First-principles data

Formula, Space group, Theory, Average volume per atom [Å^3/atom]
monoclinic VB2O5, "C2, monoclinic", r2SCAN+U, 9.9
cubic AuVO3, "Pm-3m, cubic", DFT (r2SCAN), 10.8
WSi2As4, P-6m2, DFT (r2SCAN), 22.7
trigonal ordered Sn0.5Ge0.5SbTe, "P3m1, trigonal", r2SCAN+rVV10, 30.2
BaBi3O4SeCl, P4/nmm, DFT (r2SCAN), 20.3
orthorhombic KHI2, "Immm, orthorhombic", r2SCANh, 39.5
rhombohedral ClO3F, "R3m, rhombohedral", r2SCAN+rVV10, 15.7
rhombohedral Sc5Ta2B12, "R-3m, rhombohedral", DFT (r2SCAN), 10.4
trigonal K3MgBiCN2, "P3m1, trigonal", r2SCAN+rVV10, 24.5
orthorhombic AgHgZnInSeS3, "P2221, orthorhombic", DFT (r2SCAN), 24.3
orthorhombic Hf3V, "Cmcm, orthorhombic", DFT (r2SCAN), 20.6
triclinic Cu2MoO4, "P-1, triclinic", r2SCAN+U, 12.4
alpha-LiSiON, -, DFT (r2SCAN), 9.8
orthorhombic CaTm5MgS8, "Immm, orthorhombic", DFT-PBEsol, 20.4
Mn2ZnAl6Sb6Te3, P31m, r2SCAN+rVV10, 29.4
orthorhombic Mn3Ni5, "Cmmm, orthorhombic", DFT (r2SCAN), 11.5